Computed values

1. tetragonal BaMgO2 (P4/nmm, #129): r2SCAN shifted to the HSE06 gap direct absorption onset at α = 1 μm⁻¹ 4.72 eV, calculated absorption onset relative to the band gap 0.53 eV, direct absorption onset at α = 10 μm⁻¹ 6.02 eV, linear absorption coefficient (direct transitions, 589 nm) 0.00 per μm, maximum theoretical PV efficiency for a 0.5-micrometer-thick absorber (direct absorption only) 0.0 %
2. triclinic CoSiF6·6H2O (P-1, #2): r2SCAN+U+rVV10 shifted to the HSE06 gap direct absorption onset at α = 1 μm⁻¹ 6.90 eV, calculated absorption onset relative to the band gap 1.79 eV, direct absorption onset at α = 10 μm⁻¹ 8.26 eV, linear absorption coefficient (direct transitions, 589 nm) 0.00 per μm, maximum theoretical PV efficiency for a 0.5-micrometer-thick absorber (direct absorption only) 0.0 %
3. monoclinic C14H12BrNO4 (C2, #5): r2SCAN+rVV10 shifted to the HSE06 gap direct absorption onset at α = 1 μm⁻¹ 4.60 eV, calculated absorption onset relative to the band gap 0.03 eV, direct absorption onset at α = 10 μm⁻¹ 4.66 eV, linear absorption coefficient (direct transitions, 589 nm) 0.00 per μm, maximum theoretical PV efficiency for a 0.5-micrometer-thick absorber (direct absorption only) 0.0 %
4. monoclinic LaCrO4F (C2/m, #12): r2SCAN shifted to the HSE06 gap direct absorption onset at α = 1 μm⁻¹ 4.16 eV, calculated absorption onset relative to the band gap 0.21 eV, direct absorption onset at α = 10 μm⁻¹ 4.32 eV, linear absorption coefficient (direct transitions, 589 nm) 0.00 per μm, maximum theoretical PV efficiency for a 0.5-micrometer-thick absorber (direct absorption only) 0.0 %
5. monoclinic La2WO6 (P21/c, #14): r2SCAN shifted to the HSE06 gap direct absorption onset at α = 1 μm⁻¹ 4.90 eV, calculated absorption onset relative to the band gap 0.30 eV, direct absorption onset at α = 10 μm⁻¹ 5.19 eV, linear absorption coefficient (direct transitions, 589 nm) 0.00 per μm, maximum theoretical PV efficiency for a 0.5-micrometer-thick absorber (direct absorption only) 0.0 %
6. rhombohedral Sn5(PO4)6 (R-3, #148): r2SCAN shifted to the HSE06 gap direct absorption onset at α = 1 μm⁻¹ 5.64 eV, calculated absorption onset relative to the band gap 0.33 eV, direct absorption onset at α = 10 μm⁻¹ 5.65 eV, linear absorption coefficient (direct transitions, 589 nm) 0.00 per μm, maximum theoretical PV efficiency for a 0.5-micrometer-thick absorber (direct absorption only) 0.0 %
7. thortveitite-type Mn2P2O7: r2SCAN+U shifted to the HSE06 gap direct absorption onset at α = 1 μm⁻¹ 6.15 eV, calculated absorption onset relative to the band gap 0.78 eV, direct absorption onset at α = 10 μm⁻¹ 7.31 eV, linear absorption coefficient (direct transitions, 589 nm) 0.00 per μm, maximum theoretical PV efficiency for a 0.5-micrometer-thick absorber (direct absorption only) 0.0 %
8. rhombohedral Cs2Ti(BO3)2 (R-3m, #166): r2SCAN shifted to the HSE06 gap direct absorption onset at α = 1 μm⁻¹ 4.39 eV, calculated absorption onset relative to the band gap 0.71 eV, direct absorption onset at α = 10 μm⁻¹ 4.67 eV, linear absorption coefficient (direct transitions, 589 nm) 0.00 per μm, maximum theoretical PV efficiency for a 0.5-micrometer-thick absorber (direct absorption only) 0.0 %
9. triclinic C14H14N2O5 (P-1, #2): r2SCAN+rVV10 shifted to the HSE06 gap direct absorption onset at α = 1 μm⁻¹ 3.70 eV, calculated absorption onset relative to the band gap 0.32 eV, direct absorption onset at α = 10 μm⁻¹ 3.97 eV, linear absorption coefficient (direct transitions, 589 nm) 0.00 per μm, maximum theoretical PV efficiency for a 0.5-micrometer-thick absorber (direct absorption only) 0.8 %
10. double perovskite Sr2GdSbO6: r2SCAN shifted to the HSE06 gap direct absorption onset at α = 1 μm⁻¹ 5.86 eV, calculated absorption onset relative to the band gap 0.25 eV, direct absorption onset at α = 10 μm⁻¹ 6.16 eV, linear absorption coefficient (direct transitions, 589 nm) 0.00 per μm, maximum theoretical PV efficiency for a 0.5-micrometer-thick absorber (direct absorption only) 0.0 %
11. rhombohedral Ag3MoO3F3 (R3, #146): r2SCAN shifted to the HSE06 gap direct absorption onset at α = 1 μm⁻¹ 3.71 eV, calculated absorption onset relative to the band gap 0.39 eV, direct absorption onset at α = 10 μm⁻¹ 3.93 eV, linear absorption coefficient (direct transitions, 589 nm) 0.00 per μm, maximum theoretical PV efficiency for a 0.5-micrometer-thick absorber (direct absorption only) 0.5 %
12. Pa(SO4)2F (P-3m1): r2SCAN shifted to the HSE06 gap direct absorption onset at α = 1 μm⁻¹ 3.62 eV, calculated absorption onset relative to the band gap 0.00 eV, direct absorption onset at α = 10 μm⁻¹ 3.74 eV, linear absorption coefficient (direct transitions, 589 nm) 0.00 per μm, maximum theoretical PV efficiency for a 0.5-micrometer-thick absorber (direct absorption only) 0.8 %
13. rhombohedral MgWO3(TeO3) (R3, #146): r2SCAN+rVV10 shifted to the HSE06 gap direct absorption onset at α = 1 μm⁻¹ 4.90 eV, calculated absorption onset relative to the band gap 0.49 eV, direct absorption onset at α = 10 μm⁻¹ 4.91 eV, linear absorption coefficient (direct transitions, 589 nm) 0.00 per μm, maximum theoretical PV efficiency for a 0.5-micrometer-thick absorber (direct absorption only) 0.0 %
14. monoclinic Rb3TlAc2O6 (C2/m, #12): r2SCAN shifted to the HSE06 gap direct absorption onset at α = 1 μm⁻¹ 3.27 eV, calculated absorption onset relative to the band gap 0.55 eV, direct absorption onset at α = 10 μm⁻¹ 3.53 eV, linear absorption coefficient (direct transitions, 589 nm) 0.00 per μm, maximum theoretical PV efficiency for a 0.5-micrometer-thick absorber (direct absorption only) 2.1 %
15. monoclinic C17H15CdNO6 (C2/c, #15): r2SCAN+rVV10 shifted to the HSE06 gap direct absorption onset at α = 1 μm⁻¹ 4.31 eV, calculated absorption onset relative to the band gap 0.04 eV, direct absorption onset at α = 10 μm⁻¹ 4.42 eV, linear absorption coefficient (direct transitions, 589 nm) 0.00 per μm, maximum theoretical PV efficiency for a 0.5-micrometer-thick absorber (direct absorption only) 0.0 %
16. monoclinic Sr2MgSi2O7 (P21/c, #14): r2SCAN shifted to the HSE06 gap direct absorption onset at α = 1 μm⁻¹ 6.73 eV, calculated absorption onset relative to the band gap 0.40 eV, direct absorption onset at α = 10 μm⁻¹ 7.73 eV, linear absorption coefficient (direct transitions, 589 nm) 0.00 per μm, maximum theoretical PV efficiency for a 0.5-micrometer-thick absorber (direct absorption only) 0.0 %